Calculated properties

Crystal	System	Theory	Remark	Energy of the heaped or upright form less the flat-lying form [eV]
Ir5/Ru(0001)	unreacted with the surface	DFT (PBEsol)	the same calculation in r2SCAN+rVV10 missed its lab check; a larger cell may hold a lower, longer shape	1.51
Ru_4 on TiN(111) whose next N layer is fully replaced by NH	unreacted with the surface	DFT (PBEsol)	the same calculation in r2SCAN+rVV10 missed its lab check; rests on an intact structure that is metastable against reacting with the surface; an idealized termination; the flat form isn't level	-1.76
5-atom Ag nanocluster on the CH₃-capped Si(111) surface, one CH₃ per top Si atom	unreacted with the surface	r2SCAN+rVV10	this method missed its lab check; the program warned about an electronic state	0.13
a 4-atom Bi cluster on bare monoclinic HfO2(-111)	unreacted with the surface	r2SCAN+rVV10	this method missed its lab check	-0.78